compound	case	functional	remark	C_Q(⁶⁷Zn) [MHz]
reduced-density amorphous InGaZnO₄ (ρ = 5.53 g cm⁻³)	Zn atom (bonded to 4 O; to 5 O without the defect; 3.45 Å from the defect) at interstitial H (charge -1; as H on metal; nearest metals Zn at 1.7 Å, Zn at 1.7 Å, Ga at 3.3 Å, Zn at 3.5 Å and In at 3.7 Å)	LAK on r2SCAN geometries	such values missed their lab check; a learned potential made the glass; usually not the lowest form at this charge	-23.9